DFT results

TASK gives Al3In2As4P (R3m) a theoretical minimum direct band gap of 2.139 eV.
r2SCAN+D3(BJ)-ATM gives Fr2Na3Cl5 (C2/m) (remark: doubtful: it includes the strain energy of another functional's geometry) a formation enthalpy of -2.14 eV per atom.